Calculated properties

thallium chromium vanadium iodide TlCrVI₆ (space group P312, no. 149); r²SCAN; hole conductivity effective mass (directional harmonic mean) 2.029 m₀; largest local spin magnetic moment μ_spin 3.033 μ_B